DFT results

Q: What does LAK on r2SCAN geometries give for an In atom (neighbours O at 2.08, 2.09, 2.10, 2.16 and 2.34 Å; nearest metal Ga at 2.99 Å; 2.96 Å from the defect) at an O vacancy holding two H (charge +1; as two H on metals; the missing O was bonded to 2 Ga and 2 Zn; nearest metals Ga at 1.8 Å, Zn at 2.1 Å, Ga at 2.7 Å, Zn at 3.0 Å and Zn at 3.6 Å) in low-density a-InGaZnO4 (ρ = 5.24 g/cm³) (remark: a learned potential made the glass; the structure isn't a minimum in HSE06; the isotropic part lacks core polarization; this form is never the stable one in HSE06)?
A: The isotropic ¹¹⁵In hyperfine coupling is -43.7 MHz, the principal ¹¹⁵In hyperfine value (smallest in size) is -42.6 MHz, the principal ¹¹⁵In hyperfine value (middle in size) is -43.4 MHz and the principal ¹¹⁵In hyperfine value (largest in size) is -45.1 MHz.

Q: What does transition-state theory on ωB97M-V//PBE0-D3(BJ) give for the gas-phase reaction In(OMe)3 + H2S → In(OMe)2(SH) + MeOH (remark: not checked against measurements; the reactants first form a complex; the barrier from the reactants' complex may be much higher; at the collision or kT/h limit)?
A: The log10 of the rate per molecule in s⁻¹ under 100 Pa of the co-reactant (200 °C) is 6.8.

Q: What does rev-vdW-DF2 give for a single titanium atom substituted into the copper lattice 1.2 Å beneath the (110) face (remark: this method missed its lab check on pure metals)?
A: The substitution energy (Ti taken from solid Ti, Cu returned to solid Cu) is 0.13 eV and the segregation energy (from the like site 3.7 Å deep, negative if this site is favored) is -0.08 eV.

Q: What does DD-r2SCAN give for Ir on Ga's site in wurtzite GaN in P63mc (net spin 1 μB at charge +1 and 2 μB at charge 0) (remark: such values missed their lab check)?
A: The vertical emission energy if radiative (electron capture at charge +1) is 0.98 eV, the vertical photoionization energy (electron release from charge 0) is 2.27 eV, the vertical emission energy if radiative (hole capture at charge 0) is 1.43 eV and the vertical photoionization energy (hole release from charge +1) is 2.71 eV.

Q: What does PBEsol on r2SCAN+rVV10 geometries give for Hf-substituted anatase TiO2 (6 Hf on Ti sites per 8 formula units) (one quasi-random cell, stress-free, space group C2/m, the ideal anatase cell's axes a ≤ b) (remark: not checked against measurements)?
A: The mean Born effective charge of O along a is -2.78 e, the mean Born effective charge of O along b is -2.77 e and the mean Born effective charge of O along c is -2.54 e.

Q: What does r2SCAN molecular dynamics give for one impact of a neutral 25 eV F atom on bare W(110) (incident along the normal, on a line that passes 0.87 Å from W at the top and 0.84 Å from W 2.1 Å below the top, slab at 0 K) (remark: one trajectory, not a mean)?
A: The kinetic energy of the atoms that stay (at the run's end, after 145 fs) is 3.05 eV, the gain in potential energy (at the run's end, after 145 fs) is 3.96 eV and the energy carried off by the damping that stands for the surrounding solid (at the run's end, after 145 fs) is 0.26 eV.

Q: What does transition-state theory on rev-vdW-DF2//r2SCAN+rVV10 (no better than guessing on published processes) give for the initial uptake of MoCl5 after the inhibitor diethyl disulfide (100 Pa; a full layer wherever it stays) on Mo(110) (bare) against a-Si3N4 terminated by NH2 at 4.3 per nm² and NH at 4.3 per nm² (precursor at 10 Pa) (remark: this method missed its lab check on sticking probabilities; first steps on ideal surfaces, not a film's selectivity; one patch of a glass that a learned potential made; the slab has a lower form; this approach missed its lab check on selectivity; uptake on Mo(110) is rough; uptake on Si3N4 may be too high)?
A: The log10 of the uptake rate on Mo(110) over that on Si3N4 (250 °C) is 0.0 and the log10 of the uptake rate on Mo(110) over that on Si3N4 (400 °C) is 0.5.

Task: estimate the PBEsol ΔSCF on r2SCAN+rVV10 geometries result for a C atom (bonded to H, N and C, and to Ru of the surface; one of 2 alike) of intact adsorbed imidazole on bare Ru(0001) (coverage 0.99 per nm²) (remark: its lab check passed, but had no case like this).
Answer: core-level C 1s binding energy (from the Fermi level, calibrated to one measured line) 285.02 eV

Task: estimate the r2SCAN+rVV10 result for a free-standing (100) slab of antipolar orthorhombic (Pbca) ZrO2 with 6 cation layers (indexed on a 10.1 × 5.3 × 5.1 Å cell, with 1 HCl taken up on each face per 27 Å² cell) (remark: not checked against measurements).
Answer: surface energy (mean of both faces, relative to the crystal and free HCl at 0 K) 0.81 J/m2, energy relative to the bulk monoclinic (P21/c) phase and free HCl at 0 K 247.0 meV per cation, energy of the crystal that it was cut from relative to the bulk monoclinic (P21/c) phase 21.0 meV per cation and energy change from the bare film (per HCl taken up, negative if favorable) -2.182 eV

Q: What does RPBE//rev-vdW-DF2 give for SiClF* → SiCl* + F* on the Si-terminated Mo5Si3(110) surface?
A: The activation barrier from the adsorbed reactant is 0.91 eV.

Task: estimate the ωB97X-D3(BJ) result for gaseous LiCp⁺ (doublet, cation of: (cyclopentadienyl)lithium).
Answer: zero-point energy 2.220 eV

Task: estimate the PBE0-D3(BJ)//ωB97X-D3(BJ) result for the gas-phase dissociative ionization e⁻ + ZrF2(OH)2 → ZrF2(OH) + OH⁺ + 2 e⁻ (remark: not checked against measurements).
Answer: thermochemical threshold energy at 0 K 18.29 eV

Q: What does HSE06-D3(BJ)//r2SCAN+rVV10 give for the reaction O-SiMe3* + AlMe3 → O-AlMe2* + SiMe4 (inhibitor's displacement; following O-H* + SiMe3(NMe2) → O-SiMe3* + HNMe2; the grafted Si is bonded to one O of the surface) on α-cristobalite SiO2(101) with 4.9 single silanols per nm² (1.63 nm² cell) (remark: not checked against measurements)?
A: The adsorption energy before reaction (negative if bound) is -1.23 eV, the reaction energy (from the separated reactants to the separated products) is -0.87 eV, the reaction energy (from the separated reactants to the separated products, at the best site found) is -1.02 eV, the reaction energy (from the separated reactants to the adsorbed products, before desorption) is -1.36 eV and the desorption energy of the gaseous product is 0.49 eV.

Task: estimate the PBE0-D3(BJ) result for gaseous RhCp(chd) (chd: 1,3-cyclohexadiene).
Answer: dipole moment 0.32 D, HOMO energy -5.61 eV, calculated HOMO-LUMO gap 5.35 eV, zero-point energy 550.3 kJ/mol, standard entropy at 298 K 422 J/(mol K) and harmonic wavenumber of the strongest infrared band 3024 cm-1

Task: estimate the r²SCAN result for a manganese dopant on an aluminum site in α-Al2O3.
Answer: distance from the Mn atom to its nearest neighbour, O (charge -1) 1.98 Å and displacement of the Mn atom from the lattice site (charge -1) 0.19 Å

Q: What does RPBE ΔSCF on r2SCAN+rVV10 geometries give for an O atom (bonded to H and C, and to Mo of the surface; donating an H bond to O) of intact adsorbed acetylacetone (enol) on uncovered (110) face of molybdenum (coverage 0.89 per nm²) (remark: its lab check passed, but had no case like this)?
A: The core-level O 1s binding energy (from the Fermi level, calibrated to one measured line) is 532.73 eV.